DFT results

Formula & Symmetry & Functional & Formation enthalpy [eV per atom] \\
\hline
LiOsGe$_4$ & No. 140 & r2SCAN meta-GGA & -0.12 \\